Relaxed structures from a DFT study of the reaction BCl3 → BCl2* + Cl* (dissociative adsorption) on bare TiN(100)

They can include metastable forms and reference structures, such as a clean host or a free molecule. Learned potentials proposed many of the starting structures, and made any amorphous part.

A slab (BCl3N52Ti52), relaxed in r2SCAN+rVV10 with the first 52 atoms held:
108
Lattice="10.77 0 0 0 10.77 0 0 0 22.5" pbc="T T F"
N 0 0 6
Ti 2.071 0.414 6
N 4.142 0.828 6
Ti 6.214 1.243 6
N 8.285 1.657 6
Ti 10.356 2.071 6
N 1.657 2.485 6
Ti 3.728 2.9 6
N 5.799 3.314 6
Ti 7.87 3.728 6
N 9.942 4.142 6
Ti 1.243 4.557 6
N 3.314 4.971 6
Ti 5.385 5.385 6
N 7.456 5.799 6
Ti 9.527 6.214 6
N 0.828 6.628 6
Ti 2.9 7.042 6
N 4.971 7.456 6
Ti 7.042 7.87 6
N 9.113 8.285 6
Ti 0.414 8.699 6
N 2.485 9.113 6
Ti 4.557 9.527 6
N 6.628 9.942 6
Ti 8.699 10.356 6
Ti 0 0 8.112
N 2.071 0.414 8.112
Ti 4.142 0.828 8.112
N 6.214 1.243 8.112
Ti 8.285 1.657 8.112
N 10.356 2.071 8.112
Ti 1.657 2.485 8.112
N 3.728 2.9 8.112
Ti 5.799 3.314 8.112
N 7.87 3.728 8.112
Ti 9.942 4.142 8.112
N 1.243 4.557 8.112
Ti 3.314 4.971 8.112
N 5.385 5.385 8.112
Ti 7.456 5.799 8.112
N 9.527 6.214 8.112
Ti 0.828 6.628 8.112
N 2.9 7.042 8.112
Ti 4.971 7.456 8.112
N 7.042 7.87 8.112
Ti 9.113 8.285 8.112
N 0.414 8.699 8.112
Ti 2.485 9.113 8.112
N 4.557 9.527 8.112
Ti 6.628 9.942 8.112
N 8.699 10.356 8.112
N 0.001 -0.001 10.242
Ti 2.066 0.435 10.238
N 4.141 0.829 10.235
Ti 6.211 1.239 10.214
N 8.288 1.658 10.235
Ti 10.369 2.095 10.239
Ti 3.704 2.901 10.222
N 5.799 3.314 10.234
Ti 7.892 3.733 10.225
N 9.944 4.144 10.241
Ti 1.231 4.555 10.247
N 3.306 4.967 10.246
Ti 5.373 5.383 10.23
N 7.456 5.8 10.237
Ti 9.55 6.2 10.237
Ti 2.885 7.029 10.223
N 4.969 7.455 10.235
Ti 7.048 7.874 10.213
N 9.117 8.282 10.24
Ti 0.42 8.676 10.238
N 2.486 9.116 10.237
Ti 4.56 9.526 10.213
N 6.63 9.941 10.233
Ti 8.701 10.359 10.214
N 1.652 2.493 10.259
N 0.831 6.62 10.258
Ti 4.166 0.826 12.228
Ti 8.28 1.634 12.228
Ti 5.818 3.303 12.224
Ti 3.408 4.982 12.249
Ti 7.427 5.816 12.231
Ti 4.971 7.474 12.225
Ti 9.098 8.283 12.234
Ti 2.5 9.14 12.231
Ti 6.63 9.94 12.228
Ti 10.76 10.746 12.237
Ti 1.683 2.385 12.308
N 3.748 2.899 12.329
Ti 9.815 4.128 12.296
Ti 0.833 6.733 12.307
N 2.92 7.051 12.33
N 2.083 0.405 12.404
N 6.216 1.236 12.381
N 10.35 2.05 12.351
N 7.845 3.72 12.37
N 5.383 5.389 12.398
N 9.512 6.229 12.35
N 7.04 7.877 12.38
N 0.414 8.711 12.407
N 4.566 9.529 12.38
N 8.694 10.354 12.38
N 1.216 4.552 12.653
B 1.045 4.517 14.11
Cl 9.986 4.154 14.782
Cl 2.032 3.103 14.922
Cl 1.415 6.202 14.922

A slab (BCl3N52Ti52), relaxed in r2SCAN+rVV10 with the first 52 atoms held:
108
Lattice="10.77 0 0 0 10.77 0 0 0 22.5" pbc="T T F"
N 0 0 6
Ti 2.071 0.414 6
N 4.142 0.828 6
Ti 6.213 1.243 6
N 8.285 1.657 6
Ti 10.356 2.071 6
N 1.657 2.485 6
Ti 3.728 2.9 6
N 5.799 3.314 6
Ti 7.87 3.728 6
N 9.941 4.142 6
Ti 1.243 4.557 6
N 3.314 4.971 6
Ti 5.385 5.385 6
N 7.456 5.799 6
Ti 9.527 6.213 6
N 0.828 6.628 6
Ti 2.9 7.042 6
N 4.971 7.456 6
Ti 7.042 7.87 6
N 9.113 8.285 6
Ti 0.414 8.699 6
N 2.485 9.113 6
Ti 4.557 9.527 6
N 6.628 9.941 6
Ti 8.699 10.356 6
Ti 0 0 8.112
N 2.071 0.414 8.112
Ti 4.142 0.828 8.112
N 6.213 1.243 8.112
Ti 8.285 1.657 8.112
N 10.356 2.071 8.112
Ti 1.657 2.485 8.112
N 3.728 2.9 8.112
Ti 5.799 3.314 8.112
N 7.87 3.728 8.112
Ti 9.941 4.142 8.112
N 1.243 4.557 8.112
Ti 3.314 4.971 8.112
N 5.385 5.385 8.112
Ti 7.456 5.799 8.112
N 9.527 6.213 8.112
Ti 0.828 6.628 8.112
N 2.9 7.042 8.112
Ti 4.971 7.456 8.112
N 7.042 7.87 8.112
Ti 9.113 8.285 8.112
N 0.414 8.699 8.112
Ti 2.485 9.113 8.112
N 4.557 9.527 8.112
Ti 6.628 9.941 8.112
N 8.699 10.356 8.112
N 0 0 10.241
Ti 2.071 0.436 10.215
N 4.142 0.828 10.237
Ti 6.206 1.245 10.216
N 8.287 1.661 10.239
Ti 10.383 2.076 10.209
Ti 3.698 2.892 10.214
N 5.795 3.312 10.24
Ti 7.884 3.747 10.227
Ti 1.23 4.541 10.233
N 3.315 4.967 10.242
Ti 5.403 5.384 10.234
Ti 2.884 7.032 10.23
N 4.968 7.455 10.238
Ti 7.053 7.855 10.234
N 9.116 8.284 10.247
Ti 0.415 8.687 10.235
N 2.486 9.117 10.239
Ti 4.557 9.528 10.218
N 6.627 9.939 10.236
Ti 8.697 10.357 10.224
N 1.657 2.485 10.267
N 9.941 4.142 10.261
N 7.462 5.799 10.251
Ti 9.535 6.192 10.303
N 0.828 6.62 10.254
Ti 0.017 0.011 12.238
Ti 4.14 0.83 12.236
Ti 8.271 1.632 12.229
Ti 5.802 3.292 12.23
Ti 3.336 4.948 12.24
Ti 4.945 7.467 12.235
Ti 9.099 8.386 12.238
Ti 2.492 9.128 12.231
Ti 6.61 9.943 12.232
N 2.079 0.399 12.332
N 10.348 2.052 12.348
N 3.744 2.895 12.331
N 7.86 3.706 12.344
Ti 9.96 4.054 12.33
N 1.258 4.55 12.316
Ti 7.333 5.79 12.297
Ti 0.947 6.666 12.297
N 6.209 1.241 12.38
N 5.369 5.375 12.401
N 9.523 6.235 12.422
N 2.919 7.048 12.401
N 7.038 7.884 12.363
N 0.417 8.709 12.367
N 4.556 9.532 12.381
N 8.695 10.362 12.394
Ti 1.682 2.475 12.479
B 9.62 5.767 13.806
Cl 1.728 2.446 14.803
Cl 8.016 5.851 14.809
Cl 0.297 6.451 14.807

A slab (BCl3N52Ti52), relaxed in r2SCAN+rVV10 with the first 52 atoms held:
108
Lattice="10.77 0 0 0 10.77 0 0 0 22.5" pbc="T T F"
N 0 0 6
Ti 2.071 0.414 6
N 4.142 0.828 6
Ti 6.213 1.243 6
N 8.285 1.657 6
Ti 10.356 2.071 6
N 1.657 2.485 6
Ti 3.728 2.9 6
N 5.799 3.314 6
Ti 7.87 3.728 6
N 9.941 4.142 6
Ti 1.243 4.557 6
N 3.314 4.971 6
Ti 5.385 5.385 6
N 7.456 5.799 6
Ti 9.527 6.213 6
N 0.828 6.628 6
Ti 2.9 7.042 6
N 4.971 7.456 6
Ti 7.042 7.87 6
N 9.113 8.285 6
Ti 0.414 8.699 6
N 2.485 9.113 6
Ti 4.557 9.527 6
N 6.628 9.941 6
Ti 8.699 10.356 6
Ti 0 0 8.112
N 2.071 0.414 8.112
Ti 4.142 0.828 8.112
N 6.213 1.243 8.112
Ti 8.285 1.657 8.112
N 10.356 2.071 8.112
Ti 1.657 2.485 8.112
N 3.728 2.9 8.112
Ti 5.799 3.314 8.112
N 7.87 3.728 8.112
Ti 9.941 4.142 8.112
N 1.243 4.557 8.112
Ti 3.314 4.971 8.112
N 5.385 5.385 8.112
Ti 7.456 5.799 8.112
N 9.527 6.213 8.112
Ti 0.828 6.628 8.112
N 2.9 7.042 8.112
Ti 4.971 7.456 8.112
N 7.042 7.87 8.112
Ti 9.113 8.285 8.112
N 0.414 8.699 8.112
Ti 2.485 9.113 8.112
N 4.557 9.527 8.112
Ti 6.628 9.941 8.112
N 8.699 10.356 8.112
N 0.001 0.001 10.239
Ti 2.07 0.439 10.214
N 4.141 0.829 10.236
Ti 6.206 1.248 10.218
N 8.288 1.66 10.239
Ti 10.381 2.078 10.219
Ti 3.701 2.894 10.214
N 5.794 3.314 10.239
Ti 7.878 3.745 10.236
N 9.94 4.147 10.25
Ti 1.235 4.547 10.232
N 3.315 4.969 10.241
Ti 5.399 5.386 10.231
Ti 2.882 7.034 10.232
N 4.969 7.457 10.239
Ti 7.061 7.86 10.23
Ti 0.407 8.688 10.228
N 2.484 9.118 10.24
Ti 4.557 9.531 10.218
N 6.626 9.942 10.238
Ti 8.697 10.356 10.208
N 1.656 2.488 10.265
N 7.46 5.802 10.251
Ti 9.525 6.239 10.302
N 0.827 6.624 10.254
N 9.116 8.287 10.259
Ti 0.014 0.034 12.237
Ti 4.137 0.832 12.236
Ti 8.265 1.65 12.229
Ti 5.802 3.293 12.232
Ti 9.961 4.04 12.243
Ti 3.337 4.954 12.24
Ti 4.943 7.473 12.234
Ti 2.489 9.13 12.229
Ti 6.608 9.952 12.233
N 2.079 0.404 12.333
N 3.742 2.898 12.335
N 1.244 4.557 12.324
Ti 7.336 5.771 12.299
Ti 0.951 6.644 12.297
N 7.022 7.888 12.342
Ti 9.104 8.38 12.33
N 0.428 8.722 12.344
N 6.208 1.245 12.384
N 10.345 2.064 12.351
N 7.871 3.718 12.367
N 5.367 5.377 12.401
N 9.531 6.2 12.421
N 2.917 7.051 12.403
N 4.557 9.535 12.379
N 8.691 10.373 12.387
Ti 1.68 2.488 12.475
B 9.442 6.674 13.807
Cl 1.675 2.479 14.802
Cl 7.99 5.971 14.808
Cl 0.275 6.557 14.803

A slab (BCl3N52Ti52), relaxed in r2SCAN+rVV10 with the first 52 atoms held:
108
Lattice="10.77 0 0 0 10.77 0 0 0 22.5" pbc="T T F"
N 0 0 6
Ti 2.071 0.414 6
N 4.142 0.828 6
Ti 6.214 1.243 6
N 8.285 1.657 6
Ti 10.356 2.071 6
N 1.657 2.485 6
Ti 3.728 2.9 6
N 5.799 3.314 6
Ti 7.87 3.728 6
N 9.942 4.142 6
Ti 1.243 4.557 6
N 3.314 4.971 6
Ti 5.385 5.385 6
N 7.456 5.799 6
Ti 9.527 6.214 6
N 0.828 6.628 6
Ti 2.9 7.042 6
N 4.971 7.456 6
Ti 7.042 7.87 6
N 9.113 8.285 6
Ti 0.414 8.699 6
N 2.485 9.113 6
Ti 4.557 9.527 6
N 6.628 9.942 6
Ti 8.699 10.356 6
Ti 0 0 8.112
N 2.071 0.414 8.112
Ti 4.142 0.828 8.112
N 6.214 1.243 8.112
Ti 8.285 1.657 8.112
N 10.356 2.071 8.112
Ti 1.657 2.485 8.112
N 3.728 2.9 8.112
Ti 5.799 3.314 8.112
N 7.87 3.728 8.112
Ti 9.942 4.142 8.112
N 1.243 4.557 8.112
Ti 3.314 4.971 8.112
N 5.385 5.385 8.112
Ti 7.456 5.799 8.112
N 9.527 6.214 8.112
Ti 0.828 6.628 8.112
N 2.9 7.042 8.112
Ti 4.971 7.456 8.112
N 7.042 7.87 8.112
Ti 9.113 8.285 8.112
N 0.414 8.699 8.112
Ti 2.485 9.113 8.112
N 4.557 9.527 8.112
Ti 6.628 9.942 8.112
N 8.699 10.356 8.112
Ti 2.052 0.424 10.23
N 4.144 0.827 10.238
Ti 6.231 1.251 10.232
Ti 3.714 2.898 10.231
N 5.798 3.316 10.241
Ti 7.878 3.738 10.232
N 9.942 4.138 10.25
Ti 1.235 4.539 10.235
N 3.319 4.97 10.239
Ti 5.412 5.391 10.213
Ti 9.501 6.207 10.219
N 0.825 6.625 10.239
Ti 2.908 7.037 10.218
N 4.972 7.455 10.236
Ti 7.043 7.846 10.213
N 9.112 8.284 10.239
Ti 0.416 8.699 10.208
N 2.487 9.112 10.238
Ti 4.556 9.524 10.218
N 6.629 9.937 10.24
Ti 8.706 10.367 10.228
N 8.287 1.66 10.254
Ti 10.359 2.046 10.302
N 1.654 2.483 10.251
N 7.457 5.796 10.265
N 10.767 10.768 10.259
Ti 4.17 0.811 12.233
Ti 5.777 3.33 12.24
Ti 9.922 4.245 12.242
Ti 3.311 4.992 12.231
Ti 0.848 6.635 12.229
Ti 4.976 7.453 12.236
Ti 9.099 8.251 12.236
Ti 2.505 9.102 12.233
Ti 6.624 9.925 12.229
N 2.091 0.397 12.342
Ti 8.162 1.64 12.297
Ti 1.777 2.514 12.299
N 7.87 3.728 12.323
N 5.371 5.387 12.334
N 7.034 7.881 12.333
N 8.685 10.333 12.344
Ti 0.009 10.675 12.33
N 6.196 1.234 12.402
N 10.352 2.085 12.421
N 3.746 2.908 12.4
N 1.242 4.566 12.367
N 9.538 6.221 12.351
N 2.905 7.04 12.384
N 0.422 8.682 12.387
N 4.556 9.519 12.379
Ti 7.433 5.797 12.475
B 10.441 1.611 13.807
Cl 8.838 1.728 14.802
Cl 1.123 2.315 14.808
Cl 7.429 5.806 14.802
